Computed values

At the r2SCAN level, a Ga antisite on the As site neighboring an O atom occupying an As lattice site in ZB GaAs (charge +1, atom: Ga with 4 Ga at 2.38 to 2.65 Å, part of the defect) (remark: the ground state's spin is unsure) shows a net Bader charge on Ga in the ground state of 0.00 e.

According to r2SCAN, an O atom occupying a P lattice site neighboring H at an interstitial site in 3C-GaP (charge +2, atom: Ga with 1 O at 2.06 Å and 3 P at 2.32 to 2.38 Å, 2.1 Å from the defect) has a net Bader charge on Ga in the ground state of 0.97 e and a defect-induced change in the Bader charge on gallium of 0.17 e.